K3H2F (space group I4/mmm), O substituting for F, 1 in 9; r2SCAN+D3(BJ); substitution energy: 4.13 eV